DFT results

With hybrid DFT (HSE06), we obtain for Fe on Ga's site next to interstitial N in wurtzite GaN (P63mc) (charge -1, spin 3/2, about Cs symmetry, nucleus: Ga with 4 N at 1.89 to 1.96 Å, 3.19 Å from the atom with the most spin, mean of 2 alike) (remark: the isotropic part lacks core polarization) a smallest-magnitude principal value of the ⁶⁹Ga hyperfine tensor of 7.28 MHz, a ⁶⁹Ga principal hyperfine coupling constant (second largest in magnitude) of 8.32 MHz and a ⁶⁹Ga principal hyperfine coupling constant (largest in magnitude) of 9.24 MHz.